We ran DFT-HSE06 on a gallium-site vacancy paired with a boron substitutional on gallium in ZB gallium(III) arsenide (charge 0, spin 3/2, about Cs symmetry, nucleus: As with 4 Ga at 2.45 to 2.47 Å, 7.27 Å from the atom with the most spin, mean of 2 alike) (remark: the ground state is unsure; the isotropic part lacks core polarization; in a test radical the isotropic part was over 25% off the all-electron value) and found that its principal ⁷⁵As hyperfine value (smallest in size) is 5.85 MHz, its principal ⁷⁵As hyperfine value (middle in size) is 6.36 MHz and its principal ⁷⁵As hyperfine value (largest in size) is 22.0 MHz.